Simulation summary

Task: estimate the DFT-PBEsol result for monoclinic ordered Hf$_{0.5}$Zr$_{1.5}$Co$_2$Zn (No. 5) (remark: doubtful: it relaxed to a cell whose proportions differ from the given one's by over 8%).
Answer: computed band gap 0.00 eV

Task: estimate the PBEsol+DMFT result for orthorhombic VNi (No. 65).
Answer: computed band gap 0.00 eV

In experiments on bulk KTaO3 (perovskite, Pm-3m), the band gap is 3.5 eV (approximate).
Task: estimate the DFT-HSE06 result for monoclinic KTaO$_3$ (010) (No. 15) (10.6 Å slab).
Answer: computed band gap 4.82 eV

Q: What does HSE03 give for Hf2S3 (C2/m)?
A: The computed band gap is 0.00 eV.

Q: What does DFT-HSE06 give for rhombohedral ordered Lu$_2$Zr$_{0.5}$Ti$_{1.5}$O$_7$ (No. 166)?
A: The computed band gap is 4.29 eV.

Task: estimate the DFT-HSE06 result for orthorhombic ordered HgSe$_{0.5}$Te$_{0.5}$ (100) (No. 31) (13.4 Å slab).
Answer: computed band gap 1.03 eV

Task: estimate the DFT-PBEsol result for ThTlTe2Br (P21/m).
Answer: computed band gap 1.28 eV

Task: estimate the MVS result for orthorhombic Y$_2$S$_2$Se (No. 71).
Answer: computed band gap 2.60 eV